Calculated properties

GeF2 [P212121] was studied in r2SCAN+rVV10, where its magnetic moment equals 0.00 μB per atom. zinc metagermanate (ZnGeO<sub>3</sub>) [C2/c, monoclinic] was studied in HSEsol, where its magnetic moment equals 0.00 μB per atom. Within r2SCAN, Ti<sub>6</sub>GaC<sub>5</sub>Sb [P-3m1, trigonal] is found to have a magnetic moment of 0.00 μB per atom. Within r2SCAN, TiWN<sub>2</sub> [R3m, rhombohedral] is found to have a magnetic moment of 0.00 μB per atom. Within r2SCAN, GePBr [Pnnm, orthorhombic] is found to have a magnetic moment of 0.00 μB per atom. Ga<sub>5</sub>Cr(BO<sub>3</sub>)<sub>6</sub> [P-1, triclinic] was studied in r2SCAN (remark: the magnetic order is undecided), where its magnetic moment equals 0.10 μB per atom. Within PBEsol, Sc<sub>4</sub>Hf<sub>3</sub>O<sub>12</sub> [P-1, triclinic] is found to have a magnetic moment of 0.00 μB per atom. KTa6Ni30Cu6Te6 [Cmmm] was studied in r2SCAN+rVV10, where its magnetic moment equals 0.00 μB per atom. Within r2SCAN, TaNbC [Pnma, orthorhombic] is found to have a magnetic moment of 0.00 μB per atom. CsAl2Ti2F15 [C2] was studied in r2SCAN, where its magnetic moment equals 0.00 μB per atom. CrO2 [Pbca] was studied in r2SCAN, where its magnetic moment equals 0.67 μB per atom. As measured, CrO2 (P42/mnm) has a saturation moment per atom of 0.67 μB (approximate). Within r2SCAN+rVV10, Li<sub>5</sub>IrPd<sub>4</sub>In<sub>6</sub> [F-43m, cubic] is found to have a magnetic moment of 0.00 μB per atom. Within r2SCAN+U, zircon-type titanium orthosilicate is found to have a magnetic moment of 0.00 μB per atom. LiNd5Cu2Ta(SO4)6(TeO3)6 [P1] was studied in r2SCAN+U (remark: 4f moments left out; the magnetic order is undecided), where its magnetic moment equals 0.02 μB per atom. Ba<sub>2</sub>CaMoO<sub>6</sub> [I4/m, tetragonal] was studied in r2SCAN+rVV10, where its magnetic moment equals 0.00 μB per atom. Within HSE06, Ba3Si2Te6 [R-3c] is found to have a magnetic moment of 0.00 μB per atom. Ga<sub>2</sub>SbAs [Pmc2<sub>1</sub>, orthorhombic] was studied in r2SCAN+rVV10, where its magnetic moment equals 0.00 μB per atom. TlSi<sub>6</sub> [P-3m1, trigonal] was studied in r2SCAN+rVV10, where its magnetic moment equals 0.00 μB per atom. Cs3GaCrN4 [Pnna] was studied in r2SCAN, where its magnetic moment equals 0.00 μB per atom. Lu<sub>3</sub>C [P-3m1, trigonal] was studied in LDA, where its magnetic moment equals 0.00 μB per atom. Within r2SCAN+rVV10, NaSi [P42/nmc] is found to have a magnetic moment of 0.00 μB per atom. Pb<sub>3</sub>Pt<sub>2</sub>Sn<sub>3</sub>O<sub>16</sub> [P2, monoclinic] was studied in HSEsol, where its magnetic moment equals 0.00 μB per atom. Within r2SCAN, KCa<sub>2</sub>Ta<sub>3</sub>O<sub>10</sub> [P2<sub>1</sub>, monoclinic] is found to have a magnetic moment of 0.00 μB per atom. TiAl3-type HfGa<sub>3</sub> was studied in r2SCAN, where its magnetic moment equals 0.00 μB per atom.